DFT results

Within r2SCAN with semicore states, the 24 Zn atoms in amorphous InGaZnO4 (cooled at 3 K/ps) (defect-free, quenched sample 5) (remark: such values missed their lab check; a learned potential made the glass) is found to have a mean size of the quadrupole coupling C_Q of ⁶⁷Zn (over all) of 22.6 MHz, a mean size of the quadrupole coupling C_Q of ⁶⁷Zn (over the 15 bonded to 4 O) of 23.8 MHz and a mean size of the quadrupole coupling C_Q of ⁶⁷Zn (over the 9 bonded to 5 O) of 20.5 MHz.